When an O atom (bonded to 2 In and 2 Ga; 3.79 Å from the defect) at interstitial H (charge -1; as a hydroxyl; nearest metals Ga at 2.4 Å, Zn at 2.7 Å, In at 2.7 Å, Ga at 2.9 Å and Ga at 3.0 Å) in am-InGaZnO₄ is calculated with LAK on r2SCAN geometries (remark: such values missed their lab check; a learned potential made the glass; metals trap two of the electrons, and in HSE06 such forms are almost never as stable as charge +1; includes a lasting rearrangement of the glass), the quadrupole coupling C_Q of ¹⁷O is 2.68 MHz.
We ran LAK on r2SCAN geometries on an O atom (bonded to 4 Zn; 3.66 Å from the defect) at an O vacancy holding one H (charge -1; as H on metal; the missing O was bonded to 2 Ga and 2 Zn; nearest metals Ga at 1.8 Å, Ga at 2.2 Å, Zn at 2.4 Å, Zn at 2.6 Å and Zn at 2.9 Å) in amorphous In-Ga-Zn-O (In:Ga:Zn = 1:3:6) (remark: such values missed their lab check; a learned potential made the glass; metals trap two of the electrons, and in HSE06 such forms are almost never as stable as charge +1) and found that its quadrupole coupling C_Q of ¹⁷O is -1.66 MHz.